Computed values

With r²SCAN+rVV10, we obtain for the reaction [C6H5N]H* + Hf(NMe2)4 → [C6H5N]Hf(NMe2)3* + HNMe2 (Hf(NMe2)4 = tetrakis(dimethylamido)hafnium) at a full inhibitor layer of aniline (bound by aniline → C6H6N* + H*; 1.7 per nm²), less one molecule per cell, on bare noncrystalline HfO2 (1.19 nm² cell) (remark: one patch of a glass that a learned potential made; the reference layer relaxed to a lower form) a reacting H-N distance at the transition state (shorter of two) of 1.26 Å, a reacting H-N distance at the transition state (longer of two) of 1.37 Å, a reacting Hf-N distance at the transition state (shorter of two) of 2.30 Å and a reacting Hf-N distance at the transition state (longer of two) of 2.39 Å.

Calculations on Co(CO)3(NO) adsorbed on a full inhibitor layer of aniline (bound by aniline → C6H6N* + ½ H2; 4.5 per nm²), less one molecule per cell, on TiN(100) (clean surface) (1.78 nm² cell) with rev-vdW-DF2//r²SCAN+rVV10 (remark: not checked against measurements; it binds more strongly between the inhibitors) yield a molecular adsorption energy (negative if bound) of -0.36 eV.

With optB88-vdW//r²SCAN+rVV10, we obtain for the reaction Ru(tmm)(CO)3 → Ru(tmm)(CO)2* + CO* (Ru(tmm)(CO)3 = tricarbonyl(trimethylenemethane)ruthenium) at a full inhibitor layer of butyl(dimethylamino)dimethylsilane (bound by SiMe2(nBu)(NMe2) → SiC8H20N* + ½ H2; 1.9 per nm²), less one molecule per cell, on clean ruthenium (0001) surface (1.57 nm² cell) (remark: not checked against measurements) a transition-state energy (relative to the separated reactants) of -3.11 eV, an activation barrier (from the adsorbed state) of 0.16 eV, a shift of the transition-state energy by the inhibitor (inhibited less uninhibited surface, each at its best site) of 0.04 eV and a reaction energy (from the separated reactants to the adsorbed products) of -3.14 eV.

Calculations on the reaction [C6H6N]* + Ta(NMe2)5 → NMe2* + [C6H6N]Ta(NMe2)4* (Ta(NMe2)5 = pentakis(dimethylamido)tantalum) at a full inhibitor layer of aniline (bound by aniline → C6H6N* + ½ H2; 2.7 per nm²), less one molecule per cell, on clean tungsten (110) surface (1.48 nm² cell) with optB88-vdW//r²SCAN+rVV10 (remark: not checked against measurements; from a constrained structure, not a true saddle) yield a transition-state energy (relative to the separated reactants) of 0.73 eV and an activation barrier (from the adsorbed state) of 1.97 eV.